Simulation summary

With DFT (r2SCAN), we obtain for BaZrGe₂O₇ (#5) a 1D u_rms(Ba) at 0 K of 0.037 Å, a 1D u_rms(Zr) at 0 K of 0.033 Å, a 1D u_rms(Ge) at 0 K of 0.035 Å and a 1D u_rms(O) at 0 K of 0.059 Å.
With DFT (r2SCAN), we obtain for IrPTe (#198) an EFG V_zz (Ir) of -6.05 ×10²¹ V/m², an EFG asymmetry parameter η at the Ir site of 0.00, an Ir quadrupolar coupling constant C_Q (absolute value) of 119 MHz and an Ir NQR frequency ν_NQR (highest line) of 59.7 MHz.